Calculated properties

| Crystal | Symmetry | Theory | Volume [Å³/atom] |
|---|---|---|---|
| Ca3PIBr2 | P4/mmm | SevenNet-0 (machine-learned potential) | 31.2 |
| Nb3TiC2Ge2 | P3m1 | HSE03 | 13.9 |